Computed values

Formula  Space group  Case  Method  Result
CdZn4Se5  I-4m2  on the lattice of MgZn4Se5  PBEsol  wavenumber of the lowest-lying optical phonon at the Brillouin zone centre (negative if imaginary) 39.58 1/cm
tetragonal Ti$_{2}$Ru$_{3}$In  P4/mmm, #123  -  r2SCAN  resistivity ρ at 300 K 12 μΩ·cm